Calculated properties

bare MgO(100), Ti atom (bonded to 4 O, and to O of the surface) of intact adsorbed Ti(OiPr)4, coverage 0.57 per nm² by r2SCAN ΔSCF on r2SCAN+rVV10 geometries (remark: not checked against measurements; less sure for a transition metal in a compound) -> initial-state part of the Ti 2p3/2 shift (relative to Ti bonded to 4 O in gaseous Ti(OiPr)4) 0.71 eV